At the DFT-PBEsol level, neutral tantalum on the titanium site in TiTaSi2 (Immm, orthorhombic) (biaxial ε_∥ = +1%, (010) plane in the ordered lattice's basis, cell size 32 atoms) shows an average DOS within approximately ±0.4 eV of the Fermi level of 0.511 states/eV per atom.